Computed values

1. amorphous SiO2 with 4.1 OH/nm², band of the rock of CH3 bonded to Si (the highest in wavenumber of 3 such; 2 modes per cell) at the reacting site after the step O-H* + SiMe3(OMe) → O-SiMe2(OMe)* + CH4, supercell cross-section 1.5 nm²: r2SCAN+rVV10 (remark: one small patch, and a learned potential made the glass; the product may have lower forms) relative contribution of the named vibration to the band 64 %